First-principles data

Crystal; Symmetry; Functional; Remark; Enthalpy of mixing ΔH_mix from the R3c end members ZnHfO3 and ZnSiO3 [meV atom⁻¹]
Zn2HfSiO6; R3, No. 146; PBEsol+U; doubtful: it includes the strain energy of another functional's geometry; -10.23